DFT results

With PBEsol on r2SCAN+rVV10 geometries, we obtain for an m-ZrO2 (-111) slab in vacuum (P21/c, 6 cation layers) (bare, doped with 2 N for O and 1 O vacancy per 44 Å² cell, dopants in the outermost cation layer) (remark: the same calculation in r2SCAN+rVV10 missed its lab check) a dopant segregation energy ΔE_seg from the middle of the film (negative when favoured) of -0.490 eV per N.
With one-shot HSE06 on r2SCAN+rVV10 orbitals and geometries, we obtain for a free-standing (001) slab of polar orthorhombic (Pca21) Hf0.5Zr0.5O2 with 6 cation layers (polar axis c, Hf and Zr in alternate planes, 1×2 cell, with 2 × (OH⁻ added on the positive face and H⁺ added on the negative face), doped with 2 N for O and 1 O vacancy per 53 Å² cell, dopants in the outermost cation layer at the polarization's positive face) (remark: the same calculation in r2SCAN+rVV10 missed its lab check; includes a lasting rearrangement of the host; includes the doped film's leaving its phase with the dopants in the middle) a dopant segregation energy ΔE_seg from the middle of the film (negative when favoured) of -0.316 eV per N.
Calculations on a vacuum-separated HfO2 (101) slab containing 6 cation planes and constructed from the tetragonal structure (space group P42/nmc) (indexed on a 3.6 × 3.6 × 5.2 Å cell, bare, doped with 1 N for O and 1 F for O per 45 Å² cell, dopants in the second cation layer) with r2SCAN on r2SCAN+rVV10 geometries (remark: the same calculation in r2SCAN+rVV10 missed its lab check; includes the doped film's leaving its phase; the doped film is only metastable with the dopants in the middle) yield a dopant segregation energy ΔE_seg from the middle of the film (negative when favoured) of -1.277 eV per N.